Calculated properties

[r2SCAN] Zr3Si (I4/mmm, #139): states at the Fermi level per eV per atom of its element (Zr 4d) = 0.90, states at the Fermi level per eV per atom of its element (Si 3p) = 0.27
[r2SCAN] MgCu7 (Fm-3m, #225): plasma frequency = 8.33 eV, rms Fermi velocity = 10.4 ×10⁵ m/s, resistivity times mean free path = 7.69 ×10⁻¹⁶ Ω m²
[r2SCAN] KEu(SO4)2 (P-1): electron effective mass = 19.00 m_e
[r2SCAN+rVV10] Rb2LiEuI6 (Fm-3m): nearest neighbours (Li–I) = 2.88 Å, nearest neighbours (Eu–I) = 3.06 Å, nearest neighbours (Rb–I) = 4.21 Å